| formula | space group | case | theory | remark | result |
|---|---|---|---|---|---|
| Nb₂OsB₂ | P4/mnc, No. 128 | r2SCAN lattice parameters and atomic positions | LAK + Boltzmann transport with a constant mean free path | the same calculation in r2SCAN missed its lab check | nH(295 K) from the magnitude of the mean Hall coefficient 5.25 ×10²² cm⁻³; μ_Hall/ℓ (T = 295 K, MFP ℓ in nm) 0.650 cm2/V·s |
| Cl_ad on free-standing puckered single-layer GeS | - | - | r2SCAN+rVV10+SOC | one charge is never the lowest in HSE06 (negative U); such values missed their lab check | (+1/0) thermodynamic transition level above the valence band edge 0.72 eV; (+1/0) thermodynamic transition level below the conduction band edge 1.24 eV; vacuum-aligned ε(+1/0) -4.62 eV; (0/−1) thermodynamic transition level above the valence band edge 0.80 eV; (0/−1) thermodynamic transition level below the conduction band edge 1.15 eV; vacuum-aligned ε(0/-1) -4.53 eV |
| isolated slab with 6 metal-atom layers built from bulk P42/nmc Hf₀.₅Zr₀.₅O₂ in the (110) orientation | - | 3.6 × 3.6 × 5.2 Å cell setting, Hf/Zr ordered in alternate layers, 1 O removed per 26 Å² of each surface and 2 Cl added per atom removed | r2SCAN+rVV10 | not checked against measurements; the film left that phase as it relaxed, and what it became depends on the search | surface excess energy per unit area, averaged over the top and bottom surfaces and referenced to the crystal and free HCl and H₂O at 0 K 1.021 J/m2; energy with respect to the bulk monoclinic (P21/c) phase and isolated HCl and H₂O molecules at 0 K 373.5 meV per cation; formation energy of the Cl-substituted slab from the clean slab and HCl with loss of H₂O, per O replaced by 2 Cl (negative if favourable) -1.917 eV; unsigned vacuum potential jump ΔV_vac between opposite faces 0.00 eV |
| the gas-phase dissociative ionization e⁻ + SiCpH → SiCp + H⁺ + 2 e⁻ | - | - | r2SCAN-D4//ωB97X-D3(BJ) | not checked against measurements | thermodynamic threshold energy at 0 K 16.57 eV |